## near-interface Zn_In in an a-HfO2/a-In2O3 stack, 3.1 Å into the amorphous In2O3 from interface 1
TASK results
remark: one site in one model; a metastable level in HSE06; the glass itself may hold the carrier; includes a wider rearrangement of the stack; involves a charge at which the stack's own anions bond to each other; the same calculation in HSE06 missed its lab check
(+1/0) charge transition level above the VBM of amorphous In2O3: 1.10 eV